Ga3AlAs4 (Cm), +4.5% uniaxial strain along [001] by PET-OMat-S (machine-learned potential) -> E(ε) − E(0) 13.09 meV per atom, σ (uniaxial, tension positive) 3.943 GPa
Bi2 O2 Se1 (I4/mmm), uniaxial strain ∥ [001]: -4.5%, transverse dimensions constant by PBEsol -> E(ε) − E(0) 16.86 meV per atom, σ (uniaxial, tension positive) -6.633 GPa
Mg2 O3 Zn1 (P-3m1), (0001) plane strained biaxially by +2.4%, remaining dimensions unchanged by MACE-MPA-0 (machine-learned potential) -> E(ε) − E(0) 13.01 meV per atom, mean in-plane stress (negative in compression) 8.394 GPa
Mo1 Se1 Te1 (P-6m2), [11-20], [0001] shear strain component = +3% by rVV10 -> E(ε) − E(0) 0.985 meV per atom, τ 0.427 GPa
Al2 B3 Ga1 N6 (Cm), -0.75% uniaxial deformation along [010] by vdW-DF-C09 -> E(ε) − E(0) 0.981 meV per atom, σ (uniaxial, tension positive) -4.686 GPa
C2 Ge1 Re4 Si1 Y2 (Amm2), -3.6% (001) biaxial strain by MACE-MPA-0 (machine-learned potential) -> E(ε) − E(0) 32.06 meV per atom, mean in-plane stress (negative in compression) -9.143 GPa
CdCl2 (R-3m), -1.5% biaxial strain in the (0001) plane by LDA -> E(ε) − E(0) 2.354 meV per atom, mean in-plane stress (negative in compression) -1.085 GPa
C1 N1 Zr3 (R-3), uniaxial strain ∥ [0001]: +1.6%, transverse dimensions constant by PET-MAD-S 1.6 (machine-learned potential) -> E(ε) − E(0) 3.519 meV per atom, σ (uniaxial, tension positive) 4.741 GPa
La2 S1 Se2 (P-6m2), -0.5% (10-10) biaxial strain by PBE -> E(ε) − E(0) 0.382 meV per atom, mean in-plane stress (negative in compression) -0.322 GPa
Hg1 Se2 Zn1 (P3m1), -0.8% (10-10) biaxial strain by TPSS -> E(ε) − E(0) 1.383 meV per atom, mean in-plane stress (negative in compression) -0.603 GPa
Na1 O1 (P-62m), -1.6% (11-20) biaxial strain by MACE-MPA-0 (machine-learned potential) -> E(ε) − E(0) 2.353 meV per atom, mean in-plane stress (negative in compression) -1.827 GPa
Ca2 H1 N1 (P-3m1), [11-20], [1-100] shear strain component = +3% by PET-OMAD-S (machine-learned potential) -> E(ε) − E(0) 1.828 meV per atom, τ 1.266 GPa
Cd1 O6 Sn2 Zn1 (R3), -0.5% uniaxial deformation along [11-20] by LDA -> E(ε) − E(0) 0.179 meV per atom, σ (uniaxial, tension positive) -0.959 GPa
Si7 Sn3 (R3m), -2% (0001) biaxial strain by PBEsol -> E(ε) − E(0) 9.536 meV per atom, mean in-plane stress (negative in compression) -3.244 GPa
K1 La1 O6 Sn2 (P4/mmm), +2.4% (001) biaxial strain by PBEsol -> E(ε) − E(0) 13.91 meV per atom, mean in-plane stress (negative in compression) 6.895 GPa
MgO (P42/mnm), +2% uniaxial strain along [001], other dimensions held by rigid-ion Morse (force field) -> E(ε) − E(0) 2.901 meV per atom, σ (uniaxial, tension positive) 3.649 GPa